First-principles data

With r2SCAN, we obtain for Y2Ti5AlSi2 (I4/mmm) a net magnetization of 0.08 μB/atom.
Calculations on CsAu3Ga2Sb2 (P-4m2) with r2SCAN+rVV10 yield a net magnetization of 0.00 μB/atom.
With VASP (PBEsol), we obtain for Ge-doped InP (1×10¹⁷ cm⁻³) under +0.32% strain a dopant binding energy EB of 76.6 meV, a root-mean-square radius of 1.66 nm and a freeze-out temperature of 226 K.
Calculations on WS2: monolayer WS2 with 3 S removed, structure 701ef2 with our DFT code (PBEsol) yield an E − E_initial of 2.01 eV.
Calculations on the 4H polytype of SiC containing 10^20.25 Al dopant atoms/cm³ after growth at 2100 °C with anion share 1 with HSE06 defect energies in mass action yield a log10 of the free hole concentration p in cm⁻³ of 19.29, a decimal logarithm of the compensation charge density in cm⁻³ of 17.47 and a chemical potential excess over saturation of 0.0494 eV.
With r2SCAN, we obtain for the (010) surface plane of CaLaCuSi2 (Cmcm) a vacuum work function of 2.55 eV.
With r2SCAN, we obtain for the (112) surface plane of WMo7N12 (C2) a surface energy γ of 2.44 J m-2.
With PBE, we obtain for Th2Rh2In (P4/mbm) a computed bandgap energy of 0.00 eV.
With VASP (PBEsol), we obtain for GaP grown in a hydrogen ambient (10^−3.5 bar, 480 °C, anion share 0.8) with Be at a doping level of 10^16.4 cm⁻³ and given a post-growth anneal at 350 °C a log10 of the free hole concentration p in cm⁻³ of 16.39 and a chemical potential excess over saturation of -0.647 eV.
Calculations on the (01-18) surface plane of MgGaCl3 (R-3) with r2SCAN+rVV10 yield a surface energy γ of 0.20 J m-2.
Calculations on the (111) surface of La2OsZn (Fm-3m) with r2SCAN+rVV10 yield a surface energy γ of 0.83 J m-2.
Calculations on NbN on nitride planes Al·Al·Al·Al·Al·Al on GaN at +0% strain, In in channel plane 4 with our DFT code (PBE) (remark: planes in order from the GaN) yield a 2DEG sheet density of 16.3 10¹²/cm², an average ΦB of 1.63 eV, a smallest buckling amplitude among the nitride planes of 0.58 angstrom, a 2DEG depth z_2DEG of 7.98 angstrom and an energy splitting between quantized subbands of 0.993 eV.